We ran r2SCAN+rVV10 with HSE06 band edges on a Si_{i} center in α-SnO in No. 129 (under the most favourable growth conditions for the dopant, Δμ_Si = -3.29 eV relative to the elemental phase) (remark: an unsure finite-size correction; a lower state may be missing; not checked against measurements) and found that its formation energy (charge +2, Fermi level at VBM) is 4.40 eV.
When Mo(N(CH3)2)4 adsorbed on Mo(321) precovered with 3.0 N(CH3)2 per nm² (1.67 nm² cell) is calculated with rev-vdW-DF2 (remark: this method missed its lab check on clean surfaces), the adsorbate binding energy (negative = attractive) is -2.01 eV.
When an O atom (bonded to 3 In and 1 Ga at 1.95 to 2.36 Å) in amorphous multicomponent oxide with In, Ga and Zn cations in a mole ratio of 3:2:1 (pristine structure from quench run 8) is calculated with LAK on r2SCAN geometries (remark: such values missed their lab check; a learned potential made the glass), the C_Q(¹⁷O) is 1.59 MHz.
We ran transition-state theory on PBEsol on a single Ag adatom on monolayer h-BN under 1.5% of biaxial tension (remark: the same calculation in r2SCAN+rVV10 missed its lab check on barriers; the prefactor is assumed, and may be tenfold off; only a scale, as the barrier is under 3 kT) and found that its Γ_hop per path in the easiest direction at 25 °C is 3.5e+12 s⁻¹, its Γ_hop per path in the easiest direction at 100 °C is 4.9e+12 s⁻¹, its Γ_hop per path in the easiest direction at 250 °C is 7.8e+12 s⁻¹ and its Γ_hop per path in the easiest direction at 400 °C is 1.1e+13 s⁻¹.
When the gas-phase dissociation Te(OH)(OtBu)⁺ → Te(OtBu)⁺ + OH is calculated with ωB97M-V//ωB97X-D3(BJ) (remark: not checked against measurements), the energy of dissociation at 0 K is 2.97 eV.
We ran LAK on r2SCAN geometries on an O atom (bonded to 2 In and 2 Zn at 1.97 to 2.23 Å) in amorphous multicomponent oxide with In, Ga and Zn cations in a mole ratio of 2:1:3 (pristine structure from quench run 5) (remark: such values missed their lab check; a learned potential made the glass; the sign means little, as η is near 1) and found that its C_Q(¹⁷O) is -1.05 MHz.
When the band of the O-H stretch of hydrogen-bonded OH bonded to Si (the higher in wavenumber of 2 such; one mode per cell) at the reacting site after the step Ge-O-H* + Hf(NMe2)4 → Ge-O-Hf(NMe2)3* + HNMe2 (earlier: GeCl4 binds at O-H and loses Cl as HCl, then H2O replaces the grafted group's Cl with OH, releasing HCl (three times)) on α-cristobalite SiO2(101) with 4.9 single silanols per nm² (1.6 nm² cell) is calculated with DFT (PBEsol) (remark: not checked against measurements; the product may have lower forms), the IR intensity per cell with the field normal to the surface is 340 km/mol.
When an In atom (with a share of the trapped electrons; neighbours O at 2.13, 2.14, 2.15 and 2.45 Å; nearest metal Zn at 2.76 Å; 1.9 Å from the defect) at an O vacancy (charge 0; the missing O was bonded to 1 In and 2 Zn; nearest metals Zn at 1.4 Å, Zn at 1.7 Å, In at 1.9 Å, Zn at 3.4 Å and Zn at 3.5 Å) in amorphous In-Zn oxide (In:Zn = 1:1) is calculated with LAK on r2SCAN geometries (remark: such values missed their lab check, which had only other elements; a learned potential made the glass), the quadrupole coupling constant C_Q of ¹¹⁵In is 91 MHz and the EFG asymmetry parameter η is 0.80.
We ran DD-RSH-CAM on a Nb_{Sb} center in rhombohedral Sb2Te3 (remark: a charge may not be stable; this method missed its lab check) and found that its max. stable charge state q is 1 e and its lower limit of the stable charge states is 0.00 e.
When SrTiO3 in the cubic Pm-3m structure with 4.17% of the O atoms replaced by F (2.1×10²¹ cm⁻³) (neutral dopants arranged periodically, fixed undoped r2SCAN cell, without spin-orbit interaction) is calculated with r2SCAN meta-GGA (remark: not checked against measurements; forms that distort the whole host were lower), the penetration of the Fermi level into the conduction band is 0.208 eV.
We ran HSE06 hybrid DFT on the Au_{Si}-C_{i} associate in diamond cubic Si (global-minimum configuration found for each charge state) (remark: the spin is unsure) and found that its minimum principal component of the elastic dipole tensor for q = 0 (positive = expansive) is -6.7 eV, its intermediate eigenvalue of the elastic dipole tensor in charge state 0 (positive for lattice expansion) is 4.4 eV and its highest principal component of the elastic dipole tensor, P_max (charge state 0, positive for expansion of the host) is 15.2 eV.
When an N atom (bonded to 2 H and C, and to Al of the surface; donating an H bond to O) of intact adsorbed (3-aminopropyl)triethoxysilane on amorphous Al2O3 bearing 7.2 OH groups per square nanometer (0.45 nm⁻² coverage) is calculated with r2SCAN ΔSCF on r2SCAN+rVV10 geometries (remark: not checked against measurements; one small patch, and a learned potential made the glass; the surface is metastable, as it has a lower form), the core-level N 1s binding-energy shift (relative to N bonded to 2 H and C in gaseous APTES) is 0.67 eV, the initial-state part of the N 1s shift (relative to N bonded to 2 H and C in gaseous APTES) is 1.76 eV and the final-state (screening) part of the N 1s shift (relative to N bonded to 2 H and C in gaseous APTES) is -1.09 eV.
We ran ωB97M-V/SMD//B3LYP-D4 with 12 explicit outer waters on the aqueous-phase conversion of [Hf(OH)6]²⁻ to [Hf(C2H2O3)(OH)4]²⁻ with uptake of one C2H4O3 and release of 2 H2O (ligand, in any protonation state: glycolate) (remark: not checked against measurements, and ωB97M-V/SMD's mean absolute error on binding constants is 2.5 log units; a structure keeps a stray imaginary mode) and found that its log K at 25 °C is 11.1 and its standard Gibbs energy of reaction (ΔrG°) at 25 °C is -63.1 kJ mol⁻¹.
When a surface O atom (bonded to H and La, and to Hf of the adsorbate; donating an H bond to O; 0.2 Å above the adsorbate-free surface's top heavy atom) beside the adsorbed product of the step O-Hf(C5H5)(NMe2)2* + H2O → O-Hf(C5H5)(NMe2)(OH)* + HNMe2 (earlier: HfCp(NMe2)3 binds at O-H and loses NMe2 as HNMe2) on hydroxyl-terminated hexagonal La2O3(0001) with a surface OH density of 10.0 nm⁻² (0.83 nm⁻² coverage) is calculated with PBEsol ΔSCF on r2SCAN+rVV10 geometries (remark: its lab check passed, but had no case like this; one of several forms of this termination; the surface is metastable, as it has a lower form; the substrate's O line converged slowly; the product may have lower forms; a little less sure, as it converged slowly), the O 1s BE shift from the substrate signal is 2.13 eV.
We ran r2SCAN+rVV10//rev-vdW-DF2 on the reaction Cu(P(CH3)3)(acac)(g) + 2 [AlH(CH3)2]2(g) → CuAl(s) + Al(acac)(CH3)2(g) + 2 Al(CH3)3(g) + P(CH3)3(g) + 2 H2(g) (acac: acetylacetonate) (remark: this method missed its lab check, putting depositions too far uphill) and found that its ΔE_rxn (electronic) is -1.48 eV, its Gibbs free energy of reaction at 200 °C and 1 bar partial pressure of each gas is -3.51 eV, its Gibbs free energy of reaction at 300 °C and 1 bar partial pressure of each gas is -3.90 eV and its Gibbs free energy of reaction at 400 °C and 1 bar partial pressure of each gas is -4.28 eV.
We ran optB88-vdW//rev-vdW-DF2 on the bond-breaking step SiH(CH3)3* → Si(CH3)3* + H* on chlorine-precovered iridium (111), 7.8 Cl nm⁻² (in-plane cell area 1.03 nm²) (remark: the same calculation in rev-vdW-DF2 missed its lab check on clean surfaces' barriers; the search may have missed a lower arrangement of the layer; the clean surface's value is doubtful) and found that its ETS(covered) − ETS(clean), both relative to the gas phase is 0.35 eV.